DFT results

Task: estimate the ωB97M-V//ωB97X-D3(BJ) result for the gas-phase dissociation CrOCl⁻ → CrO⁻ + Cl (remark: not checked against measurements; a ground state's spin is unsure).
Answer: 0 K dissociation energy 5.13 eV